{"compound": "ordered Cs₀.₅K₀.₂₅Rb₀.₂₅CaSb", "space_group": "I4mm, #107", "method": "HSE06 hybrid DFT", "calculated band gap E_g [eV]": 2.11}
{"compound": "intermetallic Sr₂CuZn", "space_group": "R3m, #160", "method": "DFT (PBEsol)", "volume per atom [Å^3/atom]": 31.4}
{"compound": "Sr2Ca2Bi2S", "space_group": "I4/mmm", "system": "-4.5% uniaxial strain along [001], other dimensions held", "method": "evGW0@r2SCAN", "calculated band gap E_g [eV]": 1.17}
{"compound": "barium manganese silicide BaMnSi", "space_group": "P4/nmm, #129", "method": "rSCAN", "net magnetic moment μ [Bohr magnetons per atom]": 1.23}